Formula, Symmetry, System, Functional, Surface energy [J/m²]
Nb7Pd14PtAu5, #8, (0 0 1)-oriented surface, r²SCAN, 0.78